Simulation summary

the reactant complex (RC) for the ligand-exchange reaction MoHCl₃ + BH₃ → MoH₂Cl₂ + BH₂Cl in the gas phase (S = 1) was studied in ωB97X-D3(BJ), where its Mayer bond order of the additional H–B bond between the two reactants equals 0.73, its net charge of the first reactant fragment from Hirshfeld population analysis equals 0.09 e and its sum of atomic spin populations over the first reactant equals 1.94.